{"formula": "(1 0 0)-oriented GaMgAs surface", "sg": "C2", "case": "11.1 Å film", "xc": "DFT (LDA)", "work function [eV]": 4.42}
{"formula": "(0 0 1)-oriented Nb₁₁Ta surface", "sg": "Immm", "case": "4.9 Å film", "xc": "DFT-PBEsol", "work function [eV]": 3.67}
{"formula": "Be2Zr", "sg": "Cmmm", "xc": "DFT-PBEsol", "density of states within about 0.4 eV of the Fermi level [states/eV per atom]": 0.723}
{"formula": "Sn₂Hg₂Ag₃CuS₄Se₄", "sg": "P1", "xc": "DFT-r2SCAN", "energy of mixing from Cu2HgSnS2Se2 and Ag2HgSnS2Se2 in the P1 structure [meV/atom]": 6.702}
{"formula": "RuSeTe", "sg": "P2₁/c", "case": "P incorporated on the Te sublattice, 1 in 8", "xc": "DFT-r2SCAN", "calculated widest gap near the Fermi level [eV]": 0.615, "calculated gap between filled and empty levels [eV]": 0.000}
{"formula": "BiSbAs₂Se₂", "sg": "C2/m", "xc": "r²SCAN+D3(BJ)", "volume [Å³/atom]": 27.2}
{"formula": "PdMgSrSi₂", "sg": "I4̄m2", "case": "neutral Pd-site vacancy, 25-atom cell", "xc": "r²SCAN+rVV10", "density of states within about 0.4 eV of the Fermi level [states/eV per atom]": 0.308}
{"formula": "(1 1 0)-oriented Mo₂Ta surface", "sg": "P4/mmm", "case": "9.0 Å film", "xc": "r²SCAN+SOC", "remark": "doubtful", "density of states within about 0.2 eV of the Fermi level [states/eV per atom]": 0.698}
{"formula": "MgCu2SiS2Se2", "sg": "Fmm2", "case": "Sb substituting for Si, 1 in 4", "xc": "optPBE-vdW", "calculated widest gap near the Fermi level [eV]": 0.713, "calculated gap between filled and empty levels [eV]": 0.000}
{"formula": "(112̄0)-oriented ordered Cd₀.₈Hg₀.₂S₀.₄Se₀.₆ surface", "sg": "R3m", "case": "4.2 Å film", "xc": "BLYP", "electron affinity [eV]": 3.53}
{"formula": "CoAu2AgIn", "sg": "P3m1", "case": "(11-20) surface, 8.7 Å film", "xc": "r²SCAN+rVV10", "density of states within about 0.2 eV of the Fermi level [states/eV per atom]": 0.378, "spin polarisation near the Fermi level [%]": -8.10, "largest spin moment on one atom [μB]": 1.997}
{"formula": "(1 0 0)-oriented InPtRhSc surface", "sg": "I4̄m2", "case": "6.4 Å film", "xc": "optB88-vdW", "density of states within about 0.2 eV of the Fermi level [states/eV per atom]": 0.563}
{"formula": "Pb5S3Te2", "sg": "R-3m", "case": "(010) surface, 6.5 Å film", "xc": "DFT-r2SCAN", "electron affinity [eV]": 4.31}
{"formula": "ZnNi₄Ca₂P₃", "sg": "C222", "xc": "DFT-PBEsol", "density of states within about 0.4 eV of the Fermi level [states/eV per atom]": 0.534}
{"formula": "wolframite-type magnesium molybdate", "sg": "P2/c", "case": "Hf incorporated on the Mo sublattice, 1 in 4", "xc": "DFT-r2SCAN", "net spin moment of the cell [μB]": 2, "largest spin moment on one atom [μB]": 0.719}
{"formula": "Ag₅PO₄Te", "sg": "P4/nmm", "case": "Sb incorporated on the Te sublattice, 1 in 4", "xc": "r²SCAN+SOC", "substitution energy [eV]": 0.65}